Formula; Case; Functional; Remark; ΔV at s = 0.31 Å (vacuum above minus vacuum below) [V]; ΔV at s = 0.73 Å (vacuum above minus vacuum below) [V]; ΔV at s = 1.01 Å (vacuum above minus vacuum below) [V]; ΔV at s = 1.34 Å (vacuum above minus vacuum below) [V]; ΔV at s = 1.64 Å (vacuum above minus vacuum below) [V]; ΔV at s = 2.01 Å (vacuum above minus vacuum below) [V]
α-In2Se3-like monolayer Ga2S3; at +2% biaxial strain, uniform polarization reversal at fixed lattice, starting with the fourfold metal below and sixfold above, s is the path length over all atoms; r²SCAN+rVV10; not checked against measurements; -1.48; -1.23; -0.99; -0.71; -0.46; -0.11